First-principles data

MoO₂Br₂* → MoOBr₂* + O* on Mo(321) precovered with 7.2 CO/nm², 1.11 nm² of surface per periodic cell | harmonic transition-state theory on RPBE//rev-vdW-DF2 (remark: the layer rearranges into a higher form than its reference, and a lower one may exist; it may split as it lands; may be too fast, as any rise to the separated fragments isn't counted) | log10 of the forward rate constant in s⁻¹ (200 °C): 6.1 | log10 of the forward rate constant in s⁻¹ (300 °C): 7.3 | log10 of the forward rate constant in s⁻¹ (400 °C): 8.2
IrH(PF₃)₄* → Ir(PF₃)₄* + H* on Ir(111) precovered with 5.6 CO/nm², 1.61 nm² of surface per periodic cell | harmonic transition-state theory on optB88-vdW//rev-vdW-DF2 (remark: the same calculation in rev-vdW-DF2 missed its lab check on clean surfaces' barriers; an adsorbed state may be short-lived; the barrier may be too high, as the path starts above the reactants' lowest state; may be too fast, as any rise to the separated fragments isn't counted) | log10 of the forward rate constant in s⁻¹ (200 °C): 0.1 | log10 of the forward rate constant in s⁻¹ (300 °C): 2.2 | log10 of the forward rate constant in s⁻¹ (400 °C): 3.7
CH₂CCH* → CH₂C* + CH* on Al/Ru-terminated RuAl(110) | harmonic transition-state theory on optB88-vdW//rev-vdW-DF2 (remark: the same calculation in rev-vdW-DF2 missed its lab check on barriers) | log10 of the forward rate constant in s⁻¹ (200 °C): 3.8 | log10 of the forward rate constant in s⁻¹ (300 °C): 5.4 | log10 of the forward rate constant in s⁻¹ (400 °C): 6.6 | log10 of the backward rate constant in s⁻¹ (300 °C, per site at unit coverages): 0.8
AlH(CH₃)₂* ⟶ AlH(CH₃)* + CH₃* on Al/Ni-terminated NiAl(110) with an acetylacetonate areal density of 2.4 per nm², 1.64 nm² cell, acac: acetylacetonate | harmonic transition-state theory on r²SCAN+rVV10//rev-vdW-DF2 (remark: the same calculation in rev-vdW-DF2 missed its lab check on clean surfaces' barriers; an adsorbed state may be short-lived) | log10 of the forward rate constant in s⁻¹ (200 °C): 8.9 | log10 of the forward rate constant in s⁻¹ (300 °C): 9.5 | log10 of the forward rate constant in s⁻¹ (400 °C): 9.9